Computed values

amorphous In-Ga oxide (In:Ga = 1:5), O atom (bonded to 1 In and 2 Ga; 3.69 Å from the defect) at interstitial H (charge -1; as a hydroxyl; nearest metals Ga at 2.6 Å, In at 2.7 Å, Ga at 2.8 Å, Ga at 2.9 Å and Ga at 3.2 Å) by r²SCAN (remark: not checked against measurements; a learned potential made the glass; metals trap two of the electrons, and in HSE06 such forms are almost never as stable as charge +1; includes a lasting rearrangement of the glass; without the cell's charged background, about 0.2 eV higher per unit of positive charge; with the core hole its sign may differ) → initial-state ΔBE(O 1s) vs. the O mean in the defect-free film 0.12 eV, initial-state contribution to the O 1s binding energy shift, referenced to the same atom with no defect present -0.30 eV